DFT results

1. the reaction Rh(C2H4)2(acac)* → Rh(CH3C(O)CHC(CH2)O)(C2H4)2* + H* on Rh(211), acac: acetylacetonate: harmonic transition-state theory on r²SCAN+rVV10//rev-vdW-DF2 (remark: the same calculation in rev-vdW-DF2 missed its lab check on barriers; the slab's lower magnetic state isn't used) log10 of the forward rate constant in s⁻¹ at 200 °C 10.2, log10 of the forward rate constant in s⁻¹ at 300 °C 10.6, log10 of the forward rate constant in s⁻¹ at 400 °C 10.8, common logarithm of the rate constant of the back reaction in s⁻¹ per site, at 300 °C and unit coverages -4.7, log₁₀ of the surface reaction probability per collision from the gas phase at 300 °C 0.0
2. adsorbate-free Ru(0001), B atom (in B2H5; bonded to 3 H and B, and to 2 Ru of the surface) of reacted B2H6 (split into B2H5 (on Ru) and H (on Ru)), surface concentration Γ = 0.99 nm⁻²: r²SCAN on r²SCAN+rVV10 geometries (remark: other products may be lower) Bader charge on B in the ground state 1.16 e, Q_Bader of B (final state, incl. core-hole charge) -0.37 e, Bader electrons gained by the adsorbate upon core-hole creation (overestimates the charge transfer) 0.99
3. decomposition of adsorbed CH3C(CH)NCHCHNC(CH)CH3 to adsorbed CH3C(CH)NCHCHN and adsorbed CH3CCH on Al/Ni-terminated NiAl(110): harmonic transition-state theory on rev-vdW-DF2 (remark: this method missed its lab check on barriers) log10 of the forward rate constant in s⁻¹ at 200 °C -0.3, log10 of the forward rate constant in s⁻¹ at 300 °C 2.0, log10 of the forward rate constant in s⁻¹ at 400 °C 3.6, common logarithm of the rate constant of the back reaction in s⁻¹ per site, at 300 °C and unit coverages -2.2
4. amorphous InGaZnO4 with a low mass density of 5.24 g cm⁻³, O atom (bonded to 1 In and 2 Zn; 3.75 Å from the defect) at an O vacancy (charge +2; the missing O was bonded to 1 In and 3 Zn; nearest metals In at 2.2 Å, Zn at 2.3 Å, Zn at 2.4 Å, Zn at 2.5 Å and Ga at 3.6 Å): r2SCAN (remark: not checked against measurements; a learned potential made the glass; includes a lasting rearrangement of the glass; without the cell's charged background, about 0.2 eV higher per unit of positive charge; with the core hole its sign may differ) initial-state O 1s binding energy relative to the average for oxygen in the defect-free film -0.45 eV, initial-state chemical shift of the O 1s XPS binding energy from the same atom's defect-free value 0.12 eV
5. tetragonal Sn6Ru4Y (I-42m, No. 121), at the r2SCAN equilibrium geometry: LAK + Boltzmann transport with a constant mean free path (remark: the same calculation in r2SCAN missed its lab check) ordinary Hall coefficient for B ∥ a and ω_cτ ≪ 1 at 295 K (R_H < 0 for electrons) 3.33 ×10⁻¹⁰ m³/C, low-field ordinary Hall coefficient R_H at 295 K for B ∥ c 8.25 ×10⁻¹⁰ m³/C, 295 K ordinary Hall coeff. (low field, avg. over directions, − for electrons, + for holes) 4.97 ×10⁻¹⁰ m³/C
6. magnesium monoxide, Cr replacing Mg, net charge: +1, number of unpaired electrons: 3: r2SCAN Cr–O distance to the 6 nearest O neighbors 2.03 angstrom, Cr–O stretching force constant for the 6 nearest O neighbors 4.1 eV/Å²
7. gas-phase reaction WCl5(NEt2) → WCl5 + NEt2: CCSD(T)//PBE0-D3(BJ) (remark: not checked against measurements; spin-orbit coupling is treated only roughly) bond dissociation enthalpy (BDE) at 298 K 220.7 kJ mol⁻¹
8. bare TiN(100), reaction thiophene → C4H3S* + H* (by C-H scission, with the H going to the surface's N), 1.16 nm² cell: optB88-vdW//r²SCAN+rVV10 (remark: r2SCAN+rVV10 missed its lab check on barriers; its electronic state is in doubt) E_a from the adsorbed state 1.53 eV, saddle-point energy relative to the isolated reactants 0.47 eV
9. amorphous Al2O3 surface with an OH density of 7.2 nm⁻², reaction OctSH → C8H17S* + H* (by S-H scission; OctSH = 1-octanethiol), 2.22 nm² surface unit cell, gas-phase pressure of 10 Pa: transition-state theory on HSE06-D3(BJ)//r²SCAN+rVV10 (remark: r2SCAN+rVV10 missed its lab check on sticking probabilities; one patch of a glass that a learned potential made; the slab has a lower form; with estimated vibrations) log k (base 10, k in s⁻¹) for the surface reaction from the adsorbed state at 250 °C 6.4
10. polar Pca2₁ phase of Hf0.5Zr0.5O2 with 6.25 cat.% Ti, (111) thin film, in-plane biaxial strain -3%, one Hf15Zr15Ti2O64 quasirandom supercell, homogeneous ferroelectric switching along the Pbcm path in which O²⁻ penetrates the cation planes: HSE06 on r²SCAN+rVV10 geometries (remark: not checked against measurements) polarization switching barrier 130.8 meV per formula unit
11. a-SiOₓ, x = 1.5, with a single Ga interstitial, in charge state +1, mean value across supercells: r2SCAN (remark: the glass is a bond-switching model) total magnetisation at the starting point of the migration path 0 μ_B, distance from Ga to its nearest atom at the start of migration 2.40 angstrom, network deformation energy of the glass in the initial configuration of the diffusion hop 0.35 eV
12. perovskite-phase SrTiO3, (001) film at +1% biaxial strain, space group Ima2, pseudocubic axes a ≤ b: PBEsol (remark: the same calculation in r2SCAN+rVV10 missed its lab check; the cell is polar, so this may be a frozen ferroelectric's response; r2SCAN+rVV10 missed a lab check of how strain shifts anatase's soft mode; omits the quantum motion that keeps real SrTiO3 non-polar) ω_soft (E ∥ a) 32 cm⁻¹, wavenumber of the soft transverse optical phonon polarised along b 32 cm⁻¹, c-axis soft-mode frequency 46 cm⁻¹, soft-mode fraction of the ionic dielectric constant along a 0.42, soft-mode dielectric strength normalised to the sum over all polar phonons (E ∥ b) 0.43, c-axis soft-mode contribution normalized to the c-axis ionic dielectric constant 0.29